DFT results

| Formula | Space group | System | Method | Remark | Result |
|---|---|---|---|---|---|
| Al2InSe2S2 | Cm | - | DFT-PBEsol | - | volume 20.1 Å³/atom |
| Ru3Al | Fm-3m | lattice fixed to that of Fe3Al | DFT (r2SCAN) | - | lowest optical phonon at the zone centre (negative if imaginary) 276.6 cm⁻¹ |
| Ru2AuAl3 | Cmmm | - | DFT (r2SCAN) | - | volume 13.9 Å³/atom |
| TiW2 | I4/mmm | - | EAM (force field) | - | energy relative to the P-3m1 structure 24.14 meV/atom |
| ordered Mg3Al0.5Ga0.5 | P4/mmm | - | hybrid DFT (HSE06) | - | theoretical band gap 0.00 eV |
| ordered In0.8Al0.2Sb | I-4 | - | DFT (r2SCAN) | - | density 5.359 g/cm³; mean distance to the nearest neighbour 2.756 Å; lattice constant a 10.24 Å; lattice constant c 6.477 Å; mean distance from the Al site to its 4 nearest neighbours 2.683 Å |
| Cd2Zn3SSe4 | R3m | - | DFT-PBEsol | doubtful | static permittivity 10.7 |
| LaYSnSe | R3m | - | DFT (r2SCAN) | - | density 5.911 g/cm³; mean distance to the nearest neighbour 3.069 Å; lattice constant a 4.386 Å; lattice constant c 21.53 Å; mean distance from the Sn site to its 6 nearest neighbours 3.120 Å |
| SrScZn2Ga2 | P-3m1 | lattice fixed to that of SrYZn2Ga2 | DFT (r2SCAN) | - | phonon-limited resistivity at 300 K 30.5 μΩ cm |
| NaIBr6 | R-3 | - | r²SCAN-L | - | energy of formation -0.51 eV/atom |
| ordered Sn0.4Si0.1Ge0.5 | R3m | - | optB88-vdW | - | density of states within about 0.4 eV of the Fermi level 0.070 states/eV per atom |
| Li2GeSSe2 | Cmc21 | - | DFT-PBEsol | - | shear modulus (Hill average) 11.57 GPa; Young's modulus (Hill average) 30.98 GPa; Poisson's ratio (Hill average) 0.339; longitudinal speed of sound in a polycrystal 3.717 km/s; transverse speed of sound in a polycrystal 1.834 km/s |